[HSE06 on r2SCAN+rVV10 geometries] Sn-doped orthorhombic Pbcn Hf₀.₅Zr₀.₅O₂ with 6.25% of cation sites doped, clamped to the polar phase's (111) plane at +2% biaxial strain, in its own lowest orientation, one quasi-random Hf15Zr15Sn2O64 cell (remark: not checked against measurements): theoretical band gap E_g (counting any defect levels) = 5.90 eV
[binary-encounter-Bethe (BEB) theory on G0W0 levels//ωB97X-D3(BJ)] gaseous SnCl2(NMe2)2, name: dichlorobis(dimethylamido)tin (remark: not checked against measurements): electron ionization (EI) cross-section peak energy = 71 eV
[DFT (r2SCAN)] C (Fd-3m), Tc on C's site, net spin 1 μB at charge 0 and 0 μB at charge -1 (remark: such values missed their lab check): Franck–Condon shift d_FC in charge state 0, from the geometry of charge state -1 = 0.03 eV, Huang–Rhys S of the final charge state 0 after a vertical transition at the geometry of charge state -1 = 0.36, effective phonon energy at charge 0, 0/-1 configuration coordinate = 90 meV, Franck–Condon shift d_FC in charge state -1, from the geometry of charge state 0 = 0.03 eV, Huang–Rhys S of the final charge state -1 after a vertical transition at the geometry of charge state 0 = 0.37, effective phonon energy at charge -1, 0/-1 configuration coordinate = 93 meV
[harmonic transition-state theory on RPBE//rev-vdW-DF2] fragmentation CHCHC(a) → CHC(a) + CH(a) on (210)-oriented HfSi with silicon termination (axis convention b < c < a): log10(k_f/s⁻¹) at 200 °C = -2.8, log10(k_f/s⁻¹) at 300 °C = 0.2, log10(k_f/s⁻¹) at 400 °C = 2.2, log10 of the reverse rate coefficient in s⁻¹ per surface site at 300 °C, for unit coverages of the reacting species = 4.8
[RPBE on rescaled r2SCAN geometries] added bromine atom in amorphous Ta₃₆Si₁₄N₅₀, in one cell, at the most stable site, with nearby atoms Ta 2.63, Si 2.69, N 2.70, N 2.72, N 2.80, N 2.81, Ta 2.84, Ta 2.87, N 2.88, N 2.93, Ta 3.09 Å away, without zero-point energy (remark: not checked against measurements; the glass itself settled at a site, which makes this unsure; a learned potential made the glass): ΔE_sol per atom from Br₂(g) at the lowest-energy site = 1.48 eV
[TASK on r2SCAN geometries] α-Ga₂O₃ (R-3c) doped with Zr on 3.12% of the Ga sites (1.3×10²¹ cm⁻³), periodic array of neutral dopants, at the undoped r2SCAN lattice, no spin-orbit coupling (remark: not checked against measurements): mean position above E_v of the Zr d level in the conduction band = 6.23 eV, lower edge of the Zr d level in the conduction band relative to the VBM = 6.18 eV, E_top − E_VBM for the Zr d level in the conduction band = 6.35 eV, electron filling of the zirconium d level resonant with the conduction band = 0.0 %, percentage zirconium character of the resonant Zr d level in the conduction band = 75 %
[hybrid DFT (HSE06)] YAG (YAG) (Ia-3d, #230), substitutional Ni impurity at the Y site (remark: less sure for a partly filled d or f shell; the host's gap may be too narrow; this method missed its lab check): (+/0) defect level above the top of the valence band = 0.93 eV, (+/0) defect level below the bottom of the conduction band = 5.35 eV, (0/-) defect level above the top of the valence band = 1.30 eV, (0/-) defect level below the bottom of the conduction band = 4.99 eV, (-/2-) defect level above the top of the valence band = 5.17 eV, (-/2-) defect level below the bottom of the conduction band = 1.11 eV
[DD-PBE0 on HSE06 geometries] β-gallium oxide, substitutional Ca impurity at the Ga site next to an O-site vacancy, charge +2, spin 1/2, on the Ga site with 4 O at a mean 1.84 Å and the O site with 3 Ga at a mean 1.91 Å, about C1 symmetry, nucleus: Ga with 6 O at 1.92 to 2.08 Å, 2.06 Å from the atom with the most spin (remark: the sign means little, as η is near 1): ⁶⁹Ga nuclear quadrupole coupling eQV_zz/h = -13.2 MHz
[ωB97X-D3(BJ)] gaseous Hf(OOH)I3: electric dipole magnitude = 2.14 D
[r2SCAN with HSE06 band edges] rutile GeO2 (P42/mnm), interstitial Mo (remark: a lower state may be missing; an unsure finite-size correction; such peaks were too low in GaN): peak emission energy E_em for hole capture at charge +2 (if radiative) = 1.18 eV
[rev-vdW-DF2//r2SCAN+rVV10] Br/Ru(10-10) with 17.4 Br atoms nm⁻² adsorbed on the originally clean surface, 0.92 nm² cell (remark: a lower structure may exist; a rebuilt layer, which a real surface needn't reach; its electronic state is in doubt; r2SCAN+rVV10 missed its lab check on level shifts; r2SCAN+rVV10's magnetism here may be an artefact): WF = 6.30 eV, work function change relative to the unmodified surface = 1.29 eV
[rev-vdW-DF2//r2SCAN+rVV10] bulk solid CuCl (F-43m), etch reaction CuCl(s) + NH3(g) → CuCl(NH3)(g) (remark: only r2SCAN+rVV10 has a lab check's verdict): overall reaction energy, normalized per atom removed = 0.30 eV